{"compound": "Cl⁻ coordination to aqueous [InCl4(H2O)2]⁻ that releases H2O and forms [InCl5(H2O)]²⁻", "method": "ωB97M-V/SMD//B3LYP-D4 with 12 explicit outer waters plus a DLPNO-CCSD(T) correction found without them", "remark": "the same calculation in ωB97M-V/SMD missed its lab check; the method's mean absolute error on like measurements is 2.3 log units", "common logarithm of the equilibrium binding constant at 25 °C": -5.4}
{"compound": "bare Mo(110) surface", "system": "reaction [O]* + MoCl5 → Cl* + [O]MoCl4 at a full inhibitor layer of butanoic acid (bound by nPrCOOH → C4H7O* + O* + ½ H2; 3.9 per nm²), 10 Pa gas pressure, 1.54 nm² cell", "method": "transition-state theory on rev-vdW-DF2//r2SCAN+rVV10", "remark": "not checked against measurements; with estimated vibrations", "log10 of the backward rate constant (s⁻¹) at 400 °C": 4.6, "Arrhenius activation energy for product desorption into the gas phase at 400 °C [eV]": 1.05, "log10 of the rate coefficient for desorption of the gaseous product in s⁻¹ at 400 °C": 9.9, "log10 of the reaction probability per surface collision at 400 °C": -5.5}
{"compound": "Nb(CH2)(CH3)* dissociation to Nb(CH3)* + CH2* on NbSi2(10-12)-Si", "method": "r2SCAN+rVV10//rev-vdW-DF2", "remark": "the same calculation in rev-vdW-DF2 missed its lab check", "intrinsic activation energy of the surface step, from the adsorbed reactant [eV]": 0.89}
{"compound": "antiferrodistortive strontium titanium trioxide", "system": "Cu on the Ti site (CuTi), charge -1, spin 1, about C1 symmetry, nucleus: O with 1 Ti at 1.88 Å, 1 Cu at 1.99 Å and 3 Sr at 2.65 to 2.73 Å, 1.99 Å from the atom with the most spin, mean of 3 alike", "method": "HSE06", "remark": "some of the distortion may be the host's own", "oxygen-17 hyperfine interaction tensor eigenvalue closest to zero [MHz]": -19.5, "principal component of A(¹⁷O) with the second-largest magnitude [MHz]": -19.5, "oxygen-17 hyperfine interaction tensor eigenvalue farthest from zero [MHz]": -50.3, "core-polarisation term of the isotropic ¹⁷O HFCC [MHz]": 8.23}
{"compound": "Si-terminated PtSi(011) slab (axes b < a < c) carrying adsorbed SiH2I2", "method": "rev-vdW-DF2", "remark": "this method missed its lab check", "adsorption energy E_ads (negative = bound) [eV]": -0.58, "formation energy E_f with respect to gaseous HI, SiH4 and H2 [eV]": -1.91}
{"compound": "amorphous InGaZnO4 (cooled at 3 K/ps)", "system": "Ga atom (bonded to 4 O; 2.71 Å from the defect) at interstitial H (charge -1; as H on metal; nearest metals Ga at 1.6 Å, Zn at 2.0 Å, Ga at 2.7 Å, Ga at 2.8 Å and Zn at 3.0 Å)", "method": "r2SCAN", "remark": "such values missed their lab check; a learned potential made the glass; usually not the lowest form at this charge", "nuclear quadrupole coupling constant C_Q of ⁷¹Ga [MHz]": 19.1, "asymmetry ηQ of the quadrupole coupling tensor": 0.04}
{"compound": "amorphous In-Ga-Zn oxide (In:Ga:Zn = 1:1:4)", "system": "Zn atom (bonded to 4 O; to 5 O without the defect; 2.58 Å from the defect) at an O vacancy (charge 0; the missing O was bonded to 1 Ga and 3 Zn; nearest metals Zn at 1.5 Å, Ga at 1.6 Å, Zn at 2.2 Å, Zn at 2.6 Å and Zn at 2.8 Å)", "method": "r2SCAN", "remark": "such values missed their lab check; a learned potential made the glass; includes a lasting rearrangement of the glass", "C_Q (e²qQ/h) of ⁶⁷Zn [MHz]": 30.6, "asymmetry ηQ of the quadrupole coupling tensor": 0.66}
{"compound": "gas-phase dissociative electron attachment e⁻ + GaH2Et → GaHEt⁻ + H", "method": "PBE0-D3(BJ)//ωB97X-D3(BJ)", "remark": "not checked against measurements", "Eth (thermochemical, 0 K) [eV]": 2.27}
{"compound": "product complex for the gas-phase ligand-exchange reaction RuF5 + AlH3 → RuHF4 + AlH2F", "system": "S = 3/2", "method": "r2SCAN-D4//ωB97X-D3(BJ) (ωB97X-V for some structures)", "remark": "not checked against measurements; a structure keeps a stray imaginary mode", "enthalpy minus the summed enthalpies of the isolated reactants, all at 298 K [kJ/mol]": -388.8}
{"compound": "Lu2NiSn6", "space_group": "Cmmm", "system": "r2SCAN structure, axes a < c < b", "method": "HSE06", "⟨vF⟩ [×10⁵ m/s]": 9.68}
{"compound": "bare (0001) surface of α-Al2O3", "system": "surface Al atom (bonded to 3 O, and to N of the adsorbate; 0.3 Å above the adsorbate-free surface's top heavy atom) beside intact adsorbed N2H4, surface coverage 0.73 nm⁻²", "method": "HSE06 ΔSCF on r2SCAN+rVV10 geometries", "remark": "its calibration, in a metal, may not carry over", "Al 2p3/2 binding energy (referenced to the vacuum level of the adsorbate-free surface, calibrated to one measured line) [eV]": 78.24}
{"compound": "wz-AlN with a cation-site Gd concentration of 4.17%", "system": "σ = 0, single SQS configuration, Al46Gd2N48", "method": "r2SCAN+rVV10", "remark": "not checked against measurements", "unit-cell dimension a [Å]": 3.134, "c lattice parameter [Å]": 5.010}
{"compound": "aqueous cleavage of the Si-O bond of Si(OCH3)2(CH=CH2)-OCH3 by OH⁻", "system": "associative attack at 1 molar etchant, with 3 more water molecules included explicitly", "method": "DLPNO-CCSD(T)/CBS//B3LYP-D4 plus ωB97M-V/SMD solvation", "remark": "this method missed its lab check", "Gibbs free energy of activation ΔG‡ at 25 °C for the greatest climb from the reactants or any previously reached minimum [kJ/mol]": 75.2, "log10 of the per-bond transition state theory rate in s⁻¹ at 25 °C in 1 M etchant": -0.4}
{"compound": "zinc-blende SiGe", "space_group": "F-43m, No. 216", "system": "Se on the Si site (SeSi), chemically ordered alloy, total spin moment of 1 μ_B in the +1 charge state and 0 μ_B in the 0 charge state", "method": "HISS + one-dimensional multiphonon theory with HSE06 coupling", "remark": "from an extrapolated curve; other routes probably dominate; such values missed their lab check badly, and real capture can be far faster", "electron-capture cross section of the +1 charge state at 300 K, direct multiphonon process [cm²]": 5.6e-19}
{"compound": "aqueous cleavage of the P-O bond of [PH(O)(OH)-OPH(O)2]⁻ by water", "system": "3 additional explicit water molecules, pure water, direct pathway without an adduct", "method": "ωB97M-V/C-PCM//B3LYP-D4", "remark": "this method missed its lab check", "Gibbs free energy of activation ΔG‡ at 25 °C for the greatest climb from the reactants or any previously reached minimum [kJ/mol]": 98.3, "per-bond log10 TST rate (rate in s⁻¹) in water alone at T = 25 °C": -4.4}
{"compound": "amorphous In-Ga-Zn oxide (In:Ga:Zn = 1:2:1)", "system": "O atom (neighbours Ga at 1.85 Å (which has 3 O), In at 2.16 Å (4 O), In at 2.22 Å (5 O); 3.43 Å from the defect) at an O vacancy (charge +1; the missing O was bonded to 2 Ga and 1 Zn; nearest metals Zn at 1.8 Å, Ga at 1.8 Å, Ga at 2.9 Å, Ga at 3.2 Å and Ga at 3.2 Å)", "method": "r2SCAN", "remark": "a learned potential made the glass; this form is never the stable one in HSE06", "s-projected atomic spin population (PAW sphere) [electrons]": 0.004, "p-electron spin moment of the atom within its PAW sphere [electrons]": 0.055}
{"compound": "Ge(100)-(2×1), with one H on each dimer atom", "system": "gain peak (mostly the symmetric C-H stretch of CH3 bonded to C) in the infrared difference spectrum (after less before, reacting groups only, field normal to the surface, 20 cm-1 line width) of the step Ge-H* + Hf(NEtMe)4 → Ge-Hf(NEtMe)3* + HNEtMe, 1.3 nm² cell", "method": "r2SCAN+rVV10", "remark": "not checked against measurements; this method's intensities are noisy on Si and Ge, and weak ones by twofold or more; the product may have lower forms", "per-cell gain in infrared absorption intensity, given as that of one equally tall line [km/mol]": 69}
{"compound": "fcc copper", "system": "Co substitutional (CoCu)", "method": "r2SCAN", "local magnetic moment on the solute atom [μ_B]": 1.8, "difference in total spin moment between the defective and perfect supercells, M(defect) − M(perfect) [μ_B]": 1.8}
{"compound": "the reaction Co(iPr-amd)2(g) + 2 SiH3N(CH3)2(g) → CoSi2(s) + 2 HN(CH3)2(g) + 2 CH3CCH(g) + 4 CH3CN(g) + C2H4(g) + 7 H2(g)", "system": "iPr-amd: N,N'-diisopropylacetamidinate", "method": "ωB97M-V with measured sublimation enthalpies and rev-vdW-DF2's formation energy of the solid", "remark": "this method missed its lab check", "change in enthalpy on reaction, ΔH, at 298 K [eV]": 8.17}
{"compound": "In-Ga-O in the amorphous phase (In:Ga at. ratio 2:1)", "system": "H atom (of a hydroxyl; nearest O at 1.009 and 1.62 Å; its O has Ga at 1.98 Å (which has 3 O), In at 2.28 Å (5 O), In at 2.30 Å (6 O)) at interstitial H (charge -1; as a hydroxyl; nearest metals Ga at 2.4 Å, In at 2.7 Å, In at 2.8 Å, In at 2.8 Å and In at 3.2 Å)", "method": "LAK on r2SCAN geometries", "remark": "such values missed their lab check, which had only other elements; a learned potential made the glass; it may ionize in a larger cell; metals trap two of the electrons, and in HSE06 such forms are almost never as stable as charge +1", "²H QCC (C_Q) [MHz]": 0.173, "asymmetry ηQ of the quadrupole coupling tensor": 0.08}
{"compound": "gas-phase reaction WOI4 → WOI3 + I", "method": "rev-vdW-DF2//PBE0-D3(BJ)", "remark": "not checked against measurements", "ΔH_rxn at 298 K [kJ/mol]": 147.4}
{"compound": "e + InF3(THF) → InF3⁻ + THF (dissociative attachment, gas phase)", "system": "thf: tetrahydrofuran", "method": "r2SCAN-D4//ωB97X-D3(BJ)", "remark": "not checked against measurements", "Eth (thermochemical, 0 K) [eV]": -1.23}
{"compound": "SiBr2Cl2(ads) → SiBrCl2(ads) + Br(ads) on TiSi(210) (Si termination, b < c < a setting)", "method": "harmonic transition-state theory on RPBE//rev-vdW-DF2", "remark": "the saddle is mainly another motion than the bond's breaking; the reactant is unbound in this method, so this means little", "log10 k_fwd (s⁻¹) at 200 °C": 9.3, "log10 k_fwd (s⁻¹) at 300 °C": 9.9, "log10 k_fwd (s⁻¹) at 400 °C": 10.3}
{"compound": "gas-phase dissociative ionization e⁻ + SiH3Ph → SiH3 + Ph⁺ + 2 e⁻", "method": "CCSD(T)//ωB97X-D3(BJ)", "remark": "not checked against measurements", "Eth (thermochemical, 0 K) [eV]": 12.40}
{"compound": "single Mo atom adsorbed on Ir(111) at a biaxial strain of −3%", "method": "PBEsol", "remark": "not checked against measurements", "hopping diffusion barrier E_hop along the lowest-barrier direction [eV]": 0.466}
{"compound": "gas-phase reaction Se(SH)2 → Se(SH) + SH", "method": "PBE0-D3(BJ)", "initial-state Se-S bond length for the ligand that is lost [Å]": 2.189, "total Wiberg-Mayer bond order to the leaving ligand": 1.01, "k_rel (relaxed force constant) of the bond undergoing dissociation [N/m]": 213, "Bader fragment charge of the leaving ligand before dissociation [e]": -0.12, "vertical electronic dissociation energy (unrelaxed fragments) [kJ/mol]": 232}
{"compound": "Ni_4 on clean TiN(100)", "system": "unreacted with the surface", "method": "RPBE", "remark": "the same calculation in r2SCAN+rVV10 missed its lab check", "energy of the heaped or upright form less the flat-lying form [eV]": -0.12}
{"compound": "e + WCl2Br3 → Cl + WClBr3+ + 2e (dissociative ionization, gas phase)", "method": "ωB97M-V//ωB97X-D3(BJ)", "remark": "not checked against measurements", "Eth (thermochemical, 0 K) [eV]": 10.62}
{"compound": "gas-phase reaction Li(Me-amd) + H2O → Li(OH) + HMe-amd", "system": "Me-amd: N,N'-dimethylacetamidinato", "method": "transition-state theory on PBE0-D3(BJ)", "remark": "not checked against measurements; the saddle lies below the separated products; the reactants first form a complex; the barrier from the reactants' complex may be much higher", "log10 of the pseudo-first-order rate coefficient (s⁻¹) at 200 °C under 100 Pa of the co-reactant": 3.0, "log10 of the pseudo-first-order rate coefficient (s⁻¹) at 300 °C under 100 Pa of the co-reactant": 3.7, "log10 of the pseudo-first-order rate coefficient (s⁻¹) at 400 °C under 100 Pa of the co-reactant": 4.3}
{"compound": "breakdown of AlH(CH3)Cl already adsorbed on Al/Ir-terminated IrAl(110) into AlHCl* and CH3*", "method": "harmonic transition-state theory on rev-vdW-DF2", "remark": "this method missed its lab check on barriers; a bond is so stretched that an adsorbate may be little more than its pieces", "log10 k_fwd (s⁻¹) at 200 °C": 4.1, "log10 k_fwd (s⁻¹) at 300 °C": 5.5, "log10 k_fwd (s⁻¹) at 400 °C": 6.5, "log10 of the backward rate constant in site⁻¹ s⁻¹ at 300 °C and unit coverages": 5.6}
{"compound": "tetragonal (P42/nmc) ZrO2 with Y on 12.5% of the cation sites and compensating vacancies on 3.12% of the O sites, with the dopants clustered on neighbouring sites", "system": "unstrained Zr28Y4O62 supercell", "method": "r2SCAN+rVV10", "remark": "not checked against measurements", "isotropic aggregate bulk modulus, (KV + KR)/2 [GPa]": 191, "Hill-averaged shear modulus [GPa]": 52}
{"compound": "Ga-Zn-O in the amorphous phase (Ga:Zn at. ratio 1:5)", "system": "Ga atom (bonded to 4 O; 3.80 Å from the defect) at an O vacancy (charge +2; the missing O was bonded to 4 Zn; nearest metals Zn at 2.4 Å, Zn at 2.5 Å, Zn at 2.5 Å, Zn at 2.7 Å and Zn at 3.6 Å)", "method": "LAK on r2SCAN geometries", "remark": "such values missed their lab check; a learned potential made the glass", "nuclear quadrupole coupling constant C_Q of ⁷¹Ga [MHz]": 29.9}